Calculated properties

PET-OMAD-S (machine-learned potential) predicts that Sr₂Ga₂Se₅ (Ima2, #46) has a ΔEf of -1.14 eV/atom.